Calculated properties

Within r2SCAN, Zr₁₁Os₄ [Fm3̄m] is found to have a ρ of 9.58 g/cm3, an energy relative to the most stable decomposition products of 6 meV/atom, a cohesive energy of 6.67 eV atom⁻¹ and an electronic density of states at the Fermi level N(EF) of 0.80 per eV per atom. Ca₂DyRuO₆ [C2/m] was studied in r2SCAN+rVV10, where its electron band mass equals 0.97 m_0. Within r2SCAN+rVV10, a LiUF₅(211) slab [I4₁/a] is found to have a surface energy σ of 0.7 J/m^2. Within r2SCAN, CoGa₇Al₂₄N₃₂ [Cm] (remark: the magnetic order is undecided) is found to have a magnetization M of 0.1 μB per atom. Sr2PoTe [P4/nmm] was studied in an estimate of Ce³⁺'s light (r2SCAN+U ΔSCF and a learned potential's force constants), where its estimated Ce³⁺ Stokes shift equals 0.05 eV and its estimated FWHM of each of the two Ce³⁺ emission bands at room temperature equals 83 meV. Cs₂AgTaS₄ [Fddd] was studied in r2SCAN, where its ρ equals 4.25 g/cm3, its energy relative to the most stable decomposition products equals -14 meV/atom and its cohesive energy equals 4.27 eV atom⁻¹. V on In's site in chalcopyrite AgInS2 [I-42d] was studied in r2SCAN, against HSE06's band edges, where its donor CTL below the CB minimum equals 0.89 eV, its depth of the defect's deepest level from the nearer band edge equals 0.58 eV, its defect emission peak energy equals 0.64 eV and its classical capture barrier height in the configuration coordinate diagram equals 0.41 eV. Within r2SCAN, ScCo2Ni2InSn2 [P-4m2] (remark: the magnetic order is undecided) is found to have a magnetization M of 0.0 μB per atom.